Computed values

We ran DFT (r2SCAN) on Ba2SrMgZn2Se6 (C2/m) and found that its average Sr-site bond length (6 nearest neighbors) is 3.097 Å.

When monoclinic C5 Zr6 (C2/m) is calculated with optB86b-vdW, the DOS within ~0.4 eV of EF is 0.288 states/eV per atom.

When orthorhombic Ga2 In1 La1 Zn1 (Imm2) (cell parameters taken from LaAuInGa₂) is calculated with r²SCAN+SOC, the DOS within ~0.2 eV of EF is 0.269 states/eV per atom.

We ran DFT (r2SCAN) on tetragonal Au1 Cu1 V2 (P4/mmm) and found that its ρ_calc is 10.92 g/cm3, its average nearest-neighbour interatomic distance is 2.610 Å, its unit-cell parameter a is 2.636 Å, its c is 7.931 Å and its average Au-site bond length (12 nearest neighbors) is 2.776 Å.